Calculated properties

[transition-state theory on PBEsol with r2SCAN+rVV10's prefactor] single tin atom on the (111) face of platinum (remark: the same calculation in r2SCAN+rVV10 missed its lab check on barriers): rate per path of hopping in the easiest direction (25 °C) = 1.8e+09 s⁻¹, rate per path of hopping in the easiest direction (100 °C) = 7.2e+09 s⁻¹, rate per path of hopping in the easiest direction (250 °C) = 3.5e+10 s⁻¹, rate per path of hopping in the easiest direction (400 °C) = 8.4e+10 s⁻¹
[HSE06] diamond cubic Si [Fd-3m], Au on Si's site next to Ga on Si's site, charge -1, spin 1/2, about Cs symmetry, nucleus: Si with 3 Si at 2.34 to 2.37 Å and 1 Ga at 2.39 Å, 4.49 Å from the atom with the most spin, mean of 2 alike (remark: the isotropic part lacks core polarization): isotropic ²⁹Si hyperfine coupling a = -12.3 MHz, axial ²⁹Si hyperfine coupling b (A∥ = a + 2b) = -2.78 MHz
[HSE06 on r2SCAN geometries] amorphous In-Ga-Zn oxide (In:Ga:Zn = 1:2:1), H atom (neighbours Ga at 1.56 Å (which has 3 O); nearest O at 2.73 and 2.87 Å) at an O vacancy holding one H (charge 0; as H on metal; the missing O was bonded to 1 In and 2 Ga; nearest metals Ga at 1.8 Å, Ga at 2.3 Å, Ga at 3.1 Å, In at 3.4 Å and Ga at 3.5 Å) (remark: a learned potential made the glass; this form is never the stable one in HSE06): net s spin on the atom (in its PAW sphere) = 0.003 electrons
[RPBE//r2SCAN+rVV10] S adsorbed on clean Rh(111), coverage 1.3 nm⁻², 0.75 nm² slab cell (remark: r2SCAN+rVV10 missed its lab check on level shifts; r2SCAN+rVV10's magnetism here may be an artefact): work function = 5.01 eV, change in work function from the unmodified surface = 0.03 eV
[binary-encounter-Bethe (BEB) theory on G0W0 levels//ωB97X-D3(BJ)] gaseous Ge2, name: digermanium (remark: not checked against measurements): total electron-impact ionization cross section at 8 eV = 0.111 Å², total electron-impact ionization cross section at 10 eV = 1.62 Å², total electron-impact ionization cross section at 12 eV = 3.04 Å², total electron-impact ionization cross section at 15 eV = 4.86 Å², total electron-impact ionization cross section at 20 eV = 7.05 Å², total electron-impact ionization cross section at 30 eV = 9.07 Å²
[r2SCAN+rVV10] ZnSnO₃ glass, reaction Zn-O + NH3 → Zn-NH2 + H-O of one molecule with one Zn-O bond, site: one bond selected for low TS energy, length: 2.01 Å, attacked Zn neighbours: 4 O, leaving O neighbours: 2 Sn + 1 Zn, angles to the bond at O: 98°, 132° (remark: a learned potential made the glass; other bonds change too; rough, as the saddle's unstable mode wasn't resolved; the energy may include a settling of the glass; a higher saddle may lie on the way): zero-point correction to the transition-state energy (relative to the free gas and the empty glass) = 0.06 eV
[RPBE//r2SCAN+rVV10] α-quartz SiO2(10-10) with 7.6 vicinal silanols per nm², after adsorbing 1.5 HF per nm², removal of one surface atom as H2O(g), 1.31 nm² cell (remark: not checked against measurements; an upper bound): removal energy (at the easiest site found, with any ligands taken from the surface) = 0.17 eV
[DD-RSH-CAM] Al2 As1 Sb1 [P4̄m2], point defect Ru_{Al}, ordered phase of the alloy (remark: spin-orbit coupling matters here, and is left out; less sure for a partly filled d or f shell): transition level above valence band (+1/0) = 0.33 eV, transition level below conduction band (+1/0) = 1.09 eV, transition level above valence band (0/-1) = 1.06 eV, transition level below conduction band (0/-1) = 0.36 eV